First-principles data

r²SCAN predicts that CaYAg6 (Pm-3) has a DOS at E_F of 0.59 per eV per atom. r²SCAN predicts that Mg5ZrPd4 (P4/mmm, tetragonal) has a DOS at E_F of 0.41 per eV per atom. r²SCAN gives Pt3Se2 (R32) a DOS at E_F of 0.42 per eV per atom. r²SCAN predicts that BaPtAuSn2 (P4/nmm, tetragonal) has a DOS at E_F of 0.46 per eV per atom. r²SCAN gives Y2ScPdGa3Ge2 (Amm2, orthorhombic) a DOS at E_F of 0.41 per eV per atom. r²SCAN gives SrCa2Pd2 (C2/c, monoclinic) a DOS at E_F of 0.50 per eV per atom. r²SCAN predicts that YIrCu (Imma) has a DOS at E_F of 0.47 per eV per atom. r²SCAN predicts that Mg2Rh4AlGe (P4/mmm, tetragonal) has a DOS at E_F of 0.19 per eV per atom. r²SCAN predicts that La2InGa2 (Cmmm, orthorhombic) has a DOS at E_F of 0.52 per eV per atom. r²SCAN predicts that GdRhZn (Pnma, orthorhombic) has a DOS at E_F of 0.47 per eV per atom. r²SCAN predicts that Sc3CrRu4 (P4/mmm, tetragonal) has a DOS at E_F of 0.65 per eV per atom. r²SCAN predicts that Sc7AsS5 (Cmcm) has a DOS at E_F of 0.50 per eV per atom.